Computed values

[SCAN] ordered Sc₀.₅Ga₀.₅N (P3m1), +4.5% biaxial strain in the (11-20) plane (remark: doubtful): directionally averaged hole effective mass (harmonic mean) = 0.856 m0
[PBE] HfNbTi₂O₈ (Cmmm) (remark: doubtful): DOS near E_F (about ±0.4 eV) = 0.337 states/eV per atom, near-E_F spin polarization = 46.44 %
[PBE] Ni₂H (R3̄m), -0.5% uniaxial strain along [0001]: lattice constant a = 2.566 Å, lattice parameter c = 12.50 Å, crystal density = 8.276 g/cm^3, mean NN distance = 1.830 Å, shortest bond length from H to its first coordination sphere = 1.830 Å, distance from H to its farthest first-shell neighbor = 1.830 Å
[HSE06] ordered Si₀.₅Ge₀.₅ (P3m1): calculated E_g = 0.85 eV [experiment: Si0.5Ge0.5 (alloy, amorphous): optical gap 1.45 eV (film, hydrogenated a-Si,Ge:H, about 50 at.% Ge, glow discharge, Tauc plot)]
[r²SCAN+rVV10] SrHfBi₂Sb₄ (P4/mmm), at 2 GPa (remark: doubtful: the k-mesh, or the interpolation on it, may be too coarse): density of states at the Fermi level = 0.688 states/eV per atom
[PBEsol] Ti₂MoVSi₄ (Pmmm): ΔH_f = -0.46 eV atom⁻¹
[PBE] Ni₂₁In₂P₆ (Fm3̄m): ΔH_f = -0.41 eV atom⁻¹
[MACE-MPA-0 (machine-learned potential)] HfGeSi₂N₄O₂ (P1) (remark: without LO-TO splitting): highest optical phonon frequency at Γ = 905 1/cm
[SCAN] Mn₂CoCuSb₂ (R3m) (remark: doubtful: it includes the strain energy of another functional's geometry): ΔH_f = -0.19 eV atom⁻¹
[PBEsol] CSi7 (I-42m): θ_D from elastic constants = 693.5 K
[MACE-MPA-0+D3(BJ) (machine-learned potential)] HfZrS4 (P-3m1), +1.6% biaxial strain in the (0001) plane, other dimensions held: strain-induced change in total energy = 6.401 meV atom⁻¹, mean in-plane stress (negative in compression) = 2.793 GPa
[rSCAN] ordered HfS₁.₇₅Se₀.₂₅ (R3m) (remark: doubtful: it includes the strain energy of another functional's geometry): ΔH_f = -1.79 eV atom⁻¹